DFT results

## WCr, (001) surface slab, about 13 Å thick ({110} on the underlying cubic axes), with Mn for the outermost Cr
PBEsol results
electron work function: 4.9 eV

## TaCuZn2 (space group P4mm), (110) surface, 4.0 Å film
HSE06 results
electron work function: 4.0 eV

## hexagonal ZrNiSi (space group No. 186), (11-20) slab, 6.0 Å film
PBEsol results
remark: doubtful: the cells may differ in a second way, such as a distortion that only some of them made, so their differences needn't come from the stated change
electron work function: 4.3 eV

## rutile-type RuO2, (110) slab, 6.3 Å film
r²SCAN results
electron work function: 5.7 eV
experiment: RuO2 (P42/mnm): work function 5 eV (approximate, electrode)

## rhombohedral IrCo2Pt (space group No. 166), (11-20) slab, 6.6 Å film
r²SCAN results
electron work function: 4.7 eV

## orthorhombic AgCu6 (space group No. 71), (110) slab, 4.2 Å film
SG4 results
electron work function: 4.6 eV

## cubic NbW2Mo (space group No. 216), (110) slab, 6.7 Å film
WC results
electron work function: 4.5 eV

## tetragonal AgCuAl3 (space group No. 107), (110) slab, 4.0 Å film
PBEsol results
electron work function: 4.4 eV

## HfV3C4 (space group R-3m), (11-20) surface, 4.5 Å film
PBEsol results
electron work function: 4.2 eV

## tetragonal Ti2Ge (space group No. 139), (001) slab, 14.3 Å film
HISS results
electron work function: 3.7 eV

## tetragonal LaAu2ZnGa (space group No. 119), (100) slab, 4.3 Å film
HSE06 results
electron work function: 4.0 eV

## Ru, (10-11) slab, 6.1 Å film
r²SCAN results
electron work function: 4.9 eV
experiment: Ru (P63/mmc): work function 4.5 eV

## monoclinic Fe3Co2Pt4 (space group No. 12), (100) slab, 7.9 Å film
BLYP results
electron work function: 4.0 eV

## hexagonal HfZr2 (space group No. 191), (10-10) slab, 17.1 Å film
r²SCAN results
electron work function: 3.2 eV

## tetragonal Au4InSnSb2 (space group No. 139), (100) slab, 11.3 Å film
PBEsol results
electron work function: 4.5 eV

## Hf6NO (space group R-3), (11-20) surface, 11.0 Å film
HISS results
electron work function: 3.3 eV

## ScGeTe4 (space group Cmc21), sheet, 1 layer
rev-vdW-DF2 results
electron work function: 5.1 eV

## tetragonal PtAg3 (space group No. 139), (100) slab, 8.1 Å film
vdW-DF3-opt1 results
electron work function: 5.0 eV

## CaYS2 (space group P63/mmc), (11-20) surface, 7.7 Å film
PBEsol results
electron work function: 2.6 eV

## rhombohedral LaPt4CuGa2 (space group No. 166), (11-20) slab, 4.2 Å film
r²SCAN+SOC results
electron work function: 4.6 eV

## V7Ru (space group I4/mmm), (100) surface, 4.2 Å film
r²SCAN+SOC results
electron work function: 4.7 eV

## WRh3Al2, (101) surface slab, about 11 Å thick ({301} on the underlying tetragonal axes), with Co for the outermost Al
HSE06 results
electron work function: 4.1 eV

## Hf3RuPd2, (110) film, about 9 Å thick, with Pt for the outermost Pd
LDA results
electron work function: 4.0 eV

## orthorhombic TiB (space group No. 63), (100) slab, 6.5 Å film
rMS-RPBEl results
electron work function: 3.6 eV

## trigonal PdPtSb2 (space group No. 164), (10-10) slab, 3.6 Å film
rev-vdW-DF2 results
electron work function: 5.1 eV

## orthorhombic NiAu5Cu6 (space group No. 65), (010) slab, 11.7 Å film
HSE06 results
electron work function: 4.7 eV

## YCo2BGe (space group I4mm), (100) surface, 3.7 Å film
vdW-DF3-opt1 results
electron work function: 4.1 eV

## monoclinic Pt6Ni5Al (space group No. 12), (100) slab, 6.5 Å film
PBEsol results
electron work function: 5.3 eV

## NbNiGe (space group I4/mmm), (001) surface, 19.3 Å film
optB86b-vdW results
electron work function: 3.7 eV

## orthorhombic Nb2B3 (space group No. 63), (001) slab, 4.7 Å film
vdW-DF-C09 results
electron work function: 4.4 eV

## tetragonal YScCu (space group No. 107), (110) slab, 9.4 Å film
PBEsol results
electron work function: 3.1 eV

## Ti3Cu2Ga (space group P4/mmm), (110) surface, 7.9 Å film
LDA results
electron work function: 4.1 eV